Compound, Case, Method, Remark, Result
0.25 ML O(hcp)/Ru(0001)-(2×2), "Hf atom (bonded to 4 F, and to O of the surface) of intact adsorbed HfF4, adsorbed at an areal density of 0.99/nm²", r2SCAN ΔSCF on r2SCAN+rVV10 geometries, "its lab check passed, but had no case like this; its calibration, in a metal, may not carry over; less sure for a transition metal in a compound", "core-level Hf 4f7/2 binding energy (from the Fermi level, calibrated to one measured line) 16.51 eV"
hydroxylated (-111) face of monoclinic-phase HfO2 bearing 2.3 terminal and 2.3 bridging OH groups per square nanometer, "surface Hf atom (bonded to 5 O, and to O of the adsorbate; 1.5 Å below the adsorbate-free surface's top heavy atom) beside intact adsorbed butanal, adsorbed at an areal density of 0.76/nm²", HSE06 ΔSCF on r2SCAN+rVV10 geometries, "its lab check passed, but had no case like this; its calibration, in a metal, may not carry over; a bond of the surface opens; less sure for a transition metal in a compound", "core-level Hf 4f7/2 binding energy (from the vacuum level of the adsorbate-free surface, calibrated to one measured line) 21.18 eV"